With PET-OMAD-S+D3(BJ) (machine-learned potential), we obtain for a neutral Te vacancy in Hg4ZnSeTe4 in I-4 (30-atom cell, from the pure elements) a defect formation enthalpy ΔH_f of 1.57 eV.

Calculations on a neutral hafnium vacancy in HfZrSbAs in P6̄m2, hexagonal (32-atom supercell, elemental reference states) with GGA-PBEsol yield a defect formation enthalpy ΔH_f of 2.47 eV.

Calculations on a neutral aluminum vacancy in FeCoAl₂ in P4/mmm, tetragonal (referenced to the elemental phases, 32 atoms per supercell, biaxial ε_∥ = +2.25% in (001)) with PET-OMat-S (machine-learned potential) yield a defect formation enthalpy ΔH_f of 3.20 eV.

With rev-vdW-DF2, we obtain for a neutral Sc-on-Ir antisite in Sc3Ir3Ge2Si in P31m (27-atom cell, from the pure elements) (remark: doubtful: it includes the strain energy of another functional's geometry) a defect formation enthalpy ΔH_f of 0.95 eV.

Calculations on a neutral silicon vacancy in Ta₄AlSi in P4/mcc, tetragonal (24-atom supercell, elemental reference states) with GGA-PBEsol yield a defect formation enthalpy ΔH_f of 3.50 eV.

With HSE, we obtain for neutral fluorine in an interstitial position in LaNiO₆At in P312, trigonal (27-atom supercell, elemental reference states) (remark: doubtful: it includes the strain energy of another functional's geometry) a defect formation enthalpy ΔH_f of -1.42 eV.

With HSE, we obtain for a neutral H vacancy (site 1 of 2) in HfSeH2 in R3m (32-atom cell, from the pure elements) (remark: doubtful: it includes the strain energy of another functional's geometry) a defect formation enthalpy ΔH_f of 0.82 eV.

With GGA-PBEsol, we obtain for a neutral Bi-on-S antisite in KBiS2 in P-3m1 (36-atom cell, from the pure elements) a defect formation enthalpy ΔH_f of 2.88 eV.